[RPBE] hexagonal C1 Si1 (P63mc), wurtzite, (10-10)[-12-10] shear, all other stress components relaxed (remark: not checked against measurements): engineering shear strain γ at the ideal shear strength = 28 %
[DFT-PBEsol] orthorhombic Si2 Ti1 (Cmcm), C49 structure, axes a < c < b, shear on (001) along [100], all other stresses relaxed (remark: not checked against measurements; in r2SCAN an instability sets in before the peak): engineering shear strain γ at the ideal shear strength = 21 %
[DFT (r2SCAN)] cubic Cd1 Se1 (F-43m), shear plane (111), shear direction [11-2], remaining stresses zero (remark: not checked against measurements; another distortion may set in much earlier): engineering shear strain γ at the ideal shear strength = 45.5 %